Calculated properties

PBEsol on HSE06 geometries predicts that Ag on Sn's site in rutile SnO2 (space group P42/mnm) (charge 0, spin 1/2, about C2h symmetry, nucleus: Sn with 6 O at 2.05 to 2.09 Å, 3.71 Å from the atom with the most spin, mean of 2 alike) (remark: the isotropic part lacks core polarization) has an isotropic component of the tin-119 hyperfine tensor of -3.72 MHz and an A_dip(¹¹⁹Sn) (A∥ = A_iso + 2A_dip) of -1.23 MHz.

HSE06 ΔSCF on r2SCAN+rVV10 geometries gives a surface Zr atom (bonded to 6 O, and to Cl of the adsorbate; 1.7 Å below the adsorbate-free surface's top heavy atom; one of 2 alike) beside intact adsorbed SiCl4 on hydroxyl-covered monoclinic ZrO₂(1̄11) with a bridging OH density of 4.5 × 10¹⁴ cm⁻² (adsorbate coverage of 0.75 per nm²) (remark: its lab check passed, but had no case like this; partly dissociated, with a bond stretched by over 18%; a bond of the surface opens; less sure for a transition metal in a compound) a zirconium 3d5/2 core-electron binding energy shift (ΔCEBE) from the same level in the substrate of 0.20 eV.

r2SCAN gives copper diffusion by exchange with a vacancy in orthorhombic IrSi (space group No. 62) (replacing silicon, paired with a silicon vacancy, b the shortest and c the longest axis) a Bader charge on Cu in the most stable configuration of 0.22 e, a magnetic moment of Cu in the lowest-energy state of 0 μB, a relaxation volume Ω_rel of the lowest-energy state of -3.1 Å³, a shortest Cu–Ir interatomic distance in the most stable configuration of 2.55 Å and a shortest Cu–Si interatomic distance in the most stable configuration of 2.55 Å.

B3LYP-D4/C-PCM predicts that the third intermediate in the aqueous cleavage of the Hf-O bond of Hf(OSiH3)2(OH)-OSiH3 (a cluster model of a silicate of Hf) by HF2⁻ (3 further explicit waters, etchant at 1 mol/L, a path on which the metal first binds the new group; at this point: with the bond whole and a new group other than water on the metal) has a length of the Hf–O bond to the leaving group of 2.310 Å.